According to r²SCAN, La₄NiZn₃ intermetallic in P4/mmm, #123 has a CIELAB lightness L* of 82, an a* value of -5, a CIELAB b* of 2 and a CIELAB chroma C* of 5. According to r²SCAN+rVV10, Sr3Ni in Cmcm has a CIELAB lightness L* of 82, an a* value of 2, a CIELAB b* of 3 and a CIELAB chroma C* of 3. According to r²SCAN, MgTaRhIr intermetallic in I4̄m2, #119 has a CIELAB lightness L* of 76, an a* value of 0.00, a CIELAB b* of 2 and a CIELAB chroma C* of 2. According to r²SCAN, Ni₄CdP₃ (nickel cadmium phosphide) in Imm2, #44 has a CIELAB lightness L* of 78, an a* value of -2, a CIELAB b* of 5 and a CIELAB chroma C* of 5. According to r²SCAN, Ca₂LaRh intermetallic in Pnma, #62 has a CIELAB lightness L* of 78, an a* value of 2, a CIELAB b* of 4 and a CIELAB chroma C* of 5. At the r²SCAN level, CoIn₄ intermetallic in Im3̄m, #229 shows a CIELAB lightness L* of 82, an a* value of -4, a CIELAB b* of -6 and a CIELAB chroma C* of 7. According to r²SCAN, CaPt2O4 in P42/mmc has a CIELAB lightness L* of 70, an a* value of -8, a CIELAB b* of 41 and a CIELAB chroma C* of 42. At the r²SCAN+rVV10 level, PdZr₂Te₄ (palladium zirconium telluride) in C2/m, #12 shows a CIELAB lightness L* of 69, an a* value of 0.00, a CIELAB b* of 6 and a CIELAB chroma C* of 6. According to r²SCAN, ordered MgIn₀.₅Ga₀.₅ in Fm3̄m, #225 has a CIELAB lightness L* of 83, an a* value of 23, a CIELAB b* of -14 and a CIELAB chroma C* of 27. According to r²SCAN, BaRh₂B₂ (barium rhodium boride) in Fddd, #70 has a CIELAB lightness L* of 75, an a* value of -1, a CIELAB b* of 1 and a CIELAB chroma C* of 2. According to r²SCAN, ThPtH in P21/m has a CIELAB lightness L* of 72, an a* value of -1, a CIELAB b* of -1 and a CIELAB chroma C* of 2. At the r²SCAN level, SrPd₂In₃ intermetallic in Cmcm, #63 shows a CIELAB lightness L* of 80, an a* value of 2, a CIELAB b* of 2 and a CIELAB chroma C* of 3. At the r²SCAN level, SrZn₂Ge₂ (strontium zinc germanide) in I4/mmm, #139 shows a CIELAB lightness L* of 77, an a* value of 4, a CIELAB b* of -4 and a CIELAB chroma C* of 6. At the r²SCAN+rVV10 level, La₄CoPdI₂ (lanthanum cobalt palladium iodide) in P2/m, #10 shows a CIELAB lightness L* of 65, an a* value of -2, a CIELAB b* of -4 and a CIELAB chroma C* of 4. According to r²SCAN, WBe₁₂ intermetallic in I4/mmm, #139 has a CIELAB lightness L* of 73, an a* value of 12, a CIELAB b* of 7 and a CIELAB chroma C* of 14. At the r²SCAN+rVV10 level, Ag₂CuSSe₃Sn in Cm, #8 shows a CIELAB lightness L* of 53, an a* value of 7, a CIELAB b* of 4 and a CIELAB chroma C* of 8. According to r²SCAN, MgZrNi₂ intermetallic in P4/mmm, #123 has a CIELAB lightness L* of 72, an a* value of 0.00, a CIELAB b* of -1 and a CIELAB chroma C* of 1. At the r²SCAN level, MoMn₄Zn intermetallic in F4̄3m, #216 shows a CIELAB lightness L* of 84, an a* value of -1, a CIELAB b* of 4 and a CIELAB chroma C* of 4. According to r²SCAN, Sr₂Ag₃In₄Al intermetallic in P4̄m2, #115 has a CIELAB lightness L* of 80, an a* value of 3, a CIELAB b* of 7 and a CIELAB chroma C* of 8. According to r²SCAN, CuPt₄S₈ (copper platinum sulfide) in R3̄m, #166 has a CIELAB lightness L* of 70, an a* value of 1, a CIELAB b* of -3 and a CIELAB chroma C* of 3. According to r²SCAN, ZrRuSi (zirconium ruthenium silicide) in Pnma, #62 has a CIELAB lightness L* of 76, an a* value of 0.00, a CIELAB b* of 2 and a CIELAB chroma C* of 2. At the r²SCAN level, Mg4In7Bi in C2/m shows a CIELAB lightness L* of 93, an a* value of 0.00, a CIELAB b* of -1 and a CIELAB chroma C* of 1. According to r²SCAN, Zr2NiRh5 in Pbam has a CIELAB lightness L* of 76, an a* value of -1, a CIELAB b* of -8 and a CIELAB chroma C* of 8. According to r²SCAN, La₃Mg₉Ag₂ intermetallic in Immm, #71 has a CIELAB lightness L* of 86, an a* value of -3, a CIELAB b* of 8 and a CIELAB chroma C* of 9.